crystal  theory  remark  thermochemical threshold energy at 0 K [eV]
dissociative electron capture by gaseous WCl4(NH2) to give WCl3(NH2) + Cl⁻  PBE0-D3(BJ)//ωB97X-D3(BJ)  not checked against measurements  -0.14